Simulation summary

[DD-r2SCANH] ordered WS1.5Te0.5 (#10), neutral Te on the W site (next to 5 S and 1 Te), 24 atoms per supercell (remark: doubtful): calculated gap between filled and empty levels = 0.000 eV, net spin moment of the cell = 0.500 μB, largest spin moment on one atom = 0.118 μB
[PET-OMat-S (machine-learned potential)] Hf2MoRu (110) (#123), 4.6-Å-thick slab: surface energy = 1.91 J/m2
[r²SCAN] Tl2LiMnH6 (#164): shear modulus (Hill average) = 7.79 GPa, Young's modulus (Hill average) = 20.71 GPa, elastic constant C11 = 30.07 GPa, elastic constant C12 = 15.07 GPa, elastic constant C13 = 8.09 GPa, elastic constant C33 = 64.29 GPa
[HSEsol] VRh3Ga2 (#123): density of states within about 0.4 eV of the Fermi level = 0.359 states/eV per atom
[HSE] In2STe2 (Cm), neutral S vacancy, 35-atom cell: mean outward shift of the defect site's first shell of neighbours = -0.377 Å, largest shift of a host atom = 0.470 Å
[GGA-PBEsol] Ba2Zn (#139): energy of formation = -0.12 eV/atom
[MACE-MPA-0 (machine-learned potential)] Ba2SrMgSi2 (#26): shear modulus (Hill average) = 19.13 GPa, Young's modulus (Hill average) = 48.78 GPa, highest zone-centre vibration of the computed cell = 236.1 cm⁻¹, energy of mixing from BaSrSi and BaMgSi in the Pnma structure = 19.38 meV/atom, Poisson's ratio (Hill average) = 0.275, longitudinal speed of sound in a polycrystal = 3.983 km/s
[r2SCAN+D3(BJ)-ATM] K2Na2ThO4 (001) (#12), 14.2-Å-thick slab: surface energy = 0.43 J/m2
[GGA-PBEsol] CaMg8 (#139), substitutional Li on the Mg site (next to 1 Ca and 11 Mg), 1-in-24 replacement: density of states within about 0.4 eV of the Fermi level = 0.491 states/eV per atom
[GGA-PBEsol] Zr2RuZn (110) (#123), 4.6-Å-thick slab: density of states within about 0.2 eV of the Fermi level = 1.060 states/eV per atom
[HSE] ScCu3Ga2 (P63/mmc), (10-10) surface, 3.6 Å film: work function = 4.03 eV
[PET-OMat-S (machine-learned potential)] Li4ZnN2 (C2/m): volume = 10.5 Å³/atom